A Ga atom (with a share of the trapped electrons; neighbours O at 1.91, 1.96 and 2.01 Å; nearest metal In at 2.78 Å; 1.56 Å from the defect) at an O vacancy with one H 2.2 Å away (charge -1; as H on metal; the missing O was bonded to 3 In and 1 Ga; the metals nearest to the vacant site are Ga at 1.6 Å, In at 2.2 Å, In at 2.5 Å, In at 2.5 Å and Ga at 3.4 Å) in amorphous In-Ga-Zn oxide (In:Ga:Zn = 2:1:2) was studied in r²SCAN (remark: a learned potential made the glass; it may ionize in a larger cell; metals trap two of the electrons, and in HSE06 such forms are almost never as stable as charge +1), where its Δns in the atomic sphere relative to the same atom without the defect equals 0.15.

Within r²SCAN, a Ga atom (with a share of the trapped electrons; neighbours O at 1.88, 1.88 and 1.96 Å; nearest metal Zn at 2.37 Å; 1.71 Å from the defect) at an O vacancy (charge 0; the missing O was bonded to 1 Ga and 3 Zn; nearest metals Zn at 1.4 Å, Ga at 1.7 Å, Zn at 2.5 Å, Zn at 2.7 Å and Zn at 2.8 Å) in amorphous GaZnO_x (Ga/Zn = 1/2) (remark: a learned potential made the glass) is found to have a Δns in the atomic sphere relative to the same atom without the defect of 0.10.

A Ga atom (with a share of the trapped electrons; neighbours O at 1.85, 1.89 and 1.95 Å; nearest metal In at 2.53 Å; 4.82 Å from the defect) at interstitial H (charge -1; as a hydroxyl; nearest metals Ga at 2.2 Å, Ga at 2.4 Å, In at 2.7 Å, In at 3.0 Å and Ga at 3.2 Å) in amorphous InGaO_x (In/Ga = 1/5) was studied in r²SCAN (remark: a learned potential made the glass; metals trap two of the electrons, and in HSE06 such forms are almost never as stable as charge +1; includes a lasting rearrangement of the glass), where its Δns in the atomic sphere relative to the same atom without the defect equals 0.12.

A Ga atom (with a share of the trapped electrons; neighbours O at 1.86, 1.91 and 2.00 Å; nearest metal In at 2.85 Å; 3.43 Å from the defect) at an O vacancy holding one H (charge -1; as H on metal; the missing O was bonded to 2 In and 2 Ga; nearest metals Ga at 1.8 Å, In at 2.3 Å, In at 2.6 Å, Ga at 3.4 Å and Ga at 3.5 Å) in amorphous InGaO_x (In/Ga = 3/1) was studied in r²SCAN (remark: a learned potential made the glass; the structure isn't a minimum in HSE06; it may ionize in a larger cell; metals trap two of the electrons, and in HSE06 such forms are almost never as stable as charge +1; includes a lasting rearrangement of the glass), where its Δns in the atomic sphere relative to the same atom without the defect equals 0.18.

Within r²SCAN, an In atom (with a share of the trapped electrons; neighbours O at 2.06, 2.10, 2.15 and 2.35 Å; nearest metal In at 2.97 Å; 1.94 Å from the defect) at an O vacancy (charge 0; the missing O was bonded to 4 In; nearest metals In at 1.6 Å, In at 1.9 Å, In at 2.0 Å, In at 2.7 Å and In at 3.6 Å) in amorphous mixed oxide of indium, gallium and zinc in the atomic proportions 4:1:1 (remark: a learned potential made the glass) is found to have a Δns in the atomic sphere relative to the same atom without the defect of 0.05.

A Ga atom (with a share of the trapped electrons; neighbours O at 1.91, 1.93 and 1.97 Å; nearest metal Zn at 2.42 Å; 3.77 Å from the defect) at interstitial H (charge -1; as a hydroxyl; nearest metals Zn at 2.5 Å, In at 2.6 Å, In at 2.7 Å, In at 2.7 Å and In at 2.7 Å) in melt-quenched amorphous InGaZnO4 (quench rate 3 K/ps) was studied in r²SCAN (remark: a learned potential made the glass; metals trap two of the electrons, and in HSE06 such forms are almost never as stable as charge +1; includes a lasting rearrangement of the glass), where its Δns in the atomic sphere relative to the same atom without the defect equals 0.13.

An In atom (with a share of the trapped electrons; neighbours O at 2.18, 2.22, 2.24 and 2.34 Å; nearest metal In at 2.88 Å; 2.0 Å from the defect) at an O vacancy holding one H (charge -1; as H on metal; the missing O was bonded to 3 In and 1 Zn; nearest metals Zn at 1.7 Å, In at 1.9 Å, In at 2.0 Å, In at 2.4 Å and Ga at 3.7 Å) in amorphous In-Ga-Zn oxide (In:Ga:Zn = 2:1:1) was studied in r²SCAN (remark: a learned potential made the glass; it may ionize in a larger cell; metals trap two of the electrons, and in HSE06 such forms are almost never as stable as charge +1), where its Δns in the atomic sphere relative to the same atom without the defect equals 0.19.

Within r²SCAN, a Ga atom (with a share of the trapped electrons; neighbours O at 1.86, 2.02 and 2.02 Å; nearest metal In at 2.64 Å; 4.79 Å from the defect) at interstitial H (charge -1; as a hydroxyl; nearest metals Ga at 2.4 Å, Ga at 2.5 Å, Ga at 2.8 Å, In at 2.9 Å and In at 3.2 Å) in amorphous InGaO_x (In/Ga = 1/2) (remark: a learned potential made the glass; metals trap two of the electrons, and in HSE06 such forms are almost never as stable as charge +1; includes a lasting rearrangement of the glass) is found to have a Δns in the atomic sphere relative to the same atom without the defect of 0.13.